Ti2PtPdGa2 (P-6m2), at a pressure of 12 GPa by WC => computed energy band gap 0.00 eV
PbSn5Se6 (C2/m), under +3.6% shear between [001] and [010] by SOGGA11 => energy relative to the unstrained structure 4.003 meV per atom, shear stress 1.359 GPa
CsCO3 (R-3c) by HISS => volume per atom 23.7 Å³ per atom
GaCl (Cmcm) by rVV10 (remark: without LO-TO splitting) => maximum zone-center phonon frequency (no LO-TO splitting) 297 cm⁻¹
PbSnTe2 (R3m), -2.4% uniaxial strain along [1-100] by r2SCAN => energy relative to the unstrained structure 2.361 meV per atom, longitudinal stress in uniaxial tension (+) or compression (−) -0.881 GPa
ScIr2Ga2 (I4/mmm) by r2SCAN (remark: without LO-TO splitting) => maximum zone-center phonon frequency (no LO-TO splitting) 303 cm⁻¹
rock-salt AlN, (001) biaxial strain, ε∥ = -3.6%, ε⊥ = 0 by PBEsol => lowest optical-branch frequency at the BZ center (negative for an imaginary mode) 439.0 cm⁻¹, mean electronic dielectric constant ε∞ 4.960, static refractive index n(0) averaged over directions 2.227, signed birefringence (nε − nω) 0.039 [measured: unstrained AlN (P63mc): electronic permittivity = 4.6; unstrained AlN (wurtzite, P63mc): refractive index = 2.15 (300 K, infrared)]
KTlI2 (R3m) by AFQMC => cohesion energy 2.701 eV per atom
SrMgAgSn2 (I-4m2), uniaxially strained by -3% along [001] by SevenNet-l3i5 (machine-learned potential) (remark: without LO-TO splitting) => maximum zone-center phonon frequency (no LO-TO splitting) 207 cm⁻¹
SrCaSc2Sb2O2 (Pmm2) by PBEsol => formation enthalpy -2.06 eV per atom
ZrPtPdIn (F-43m) by LDA => electronic DOS in a window of about ±0.2 eV centered on the Fermi energy 0.612 states/eV per atom, mean magnitude of the group velocity on the Fermi surface 4.456 10⁵ m/s
Ga2AlP3 (P3m1) by r2SCAN0 => computed lowest direct band-gap energy E_dir 3.791 eV
PdNi4Zn5 (P4/mmm) by PBEsol => volume per atom 11.9 Å³ per atom
BaTeF6 (C2/m) by PBEsol (remark: doubtful) => static relative permittivity 8.4
TiSi4C5 (I-4m2) by PBEsol => lowest optical-branch frequency at the BZ center (negative for an imaginary mode) 149.6 cm⁻¹
Be5STe4 (Imm2) by r2SCAN => computed energy band gap 2.01 eV